DFT results

Ba3SrZr2Hf2O12 (space group I4mm) was studied in HSE06, where its calculated band gap E_g equals 4.91 eV.

GePS3 (space group Pc) was studied in r²SCAN, where its hole effective mass m_h* harmonically averaged over directions equals 1.386 m_0.

Within SevenNet-0 (machine-learned potential), half-Heusler yttrium palladium bismuthide is found to have a volume per atom of 25.5 Å3/atom.

Within GGA-PBEsol, ordered Ni2Ge0.5Sn0.5 (space group P-6m2) (at 5 GPa) is found to have an electronic density of states near the Fermi level (within about 0.2 eV) of 0.590 states/eV per atom.

Within GGA-PBE, linzhiite (iron disilicide) (uniaxial ε_[100] = +1.5%, ε_⊥ = 0) is found to have an average nearest-neighbor distance of 2.361 Å, a distance from iron to the closest atom in its first coordination shell of 2.388 Å and a d_max from Fe to its first coordination shell of 2.388 Å.

Al5 In1 P6 (space group Cm) was studied in PET-OMAD-S (machine-learned potential), where its volume per atom equals 21.2 Å3/atom.

SnSi3O8 (space group C2) was studied in LAK (remark: doubtful: it includes the strain energy of another functional's geometry), where its ΔH_f equals -2.67 eV per atom.

Within MACE-MPA-0 (machine-learned potential), ordered Si0.625Ge0.375 (space group P-43m) ((111) biaxial strain, ε = +1.2%) is found to have a strain energy of 3.185 meV per atom and an average in-plane stress (tensile positive) of 1.947 GPa.

Within HSE06@PBE, Ge8SSe7 (space group Pm) (-2.4% biaxial strain in the (001) plane) is found to have a calculated minimum vertical band gap of 1.059 eV.

Within PW91, As1 Ga2 In1 P2 (space group P3m1) is found to have a ΔH_f of -0.32 eV per atom.

Within GW (G0W0 from PBE), alpha-beryllium sulfate is found to have a calculated minimum vertical band gap of 10.30 eV.

Within GFN1-xTB (tight binding), Ag6 Cd1 Cl8 (space group Fm-3m) is found to have a B_0 of 55 GPa.

Within SevenNet-l3i5 (machine-learned potential), Ni1 Pt1 Ru2 Si8 (space group R3m) is found to have a C44 of 36.10 GPa, a Poisson's ratio ν_H in the Hill approximation of 0.443, a speed of sound (longitudinal, polycrystalline) of 5.350 km s⁻¹, a v_t (polycrystal) of 1.707 km s⁻¹ and an elastic Debye temperature θ_D of 235.7 K.

Ag1 K5 S3 (space group P-62m) was studied in PW91, where its ΔH_f equals -0.85 eV per atom.

Pt3 Si8 Ta5 (space group Pm) ((001) biaxial strain, ε = +2.25%) was studied in PET-OMAD-S (machine-learned potential), where its strain energy equals 8.618 meV per atom and its average in-plane stress (tensile positive) equals 3.870 GPa.

Within LDA, Al1 As2 B1 (space group P-4m2) is found to have a G_H of 63.86 GPa, a Hill Young's modulus E_H of 157.2 GPa, a C11 of 191.6 GPa, a C12 of 26.10 GPa and a C13 of 63.21 GPa.